Simulation summary

When an In atom (neighbours O at 2.09, 2.10, 2.15, 2.18 and 2.22 Å; nearest metal Zn at 3.21 Å; 3.49 Å from the defect) at an O vacancy with one H 4.1 Å away (charge 0; as H on metal; the missing O was bonded to 2 In and 1 Zn; the metals nearest to the vacant site are In at 1.8 Å, In at 1.9 Å, Zn at 2.2 Å, Zn at 2.5 Å and In at 3.5 Å) in amorphous InGaZnO4 of low density (5.24 g/cm³) is calculated with LAK on r²SCAN geometries (remark: a learned potential made the glass; this form is never the stable one in HSE06), the local s spin magnetization inside the PAW sphere is 0.002 electrons, the p-electron spin moment of the atom within its PAW sphere is 0.000 electrons and the atomic d spin population ρ$_{d}$ within the PAW radius is 0.000 electrons.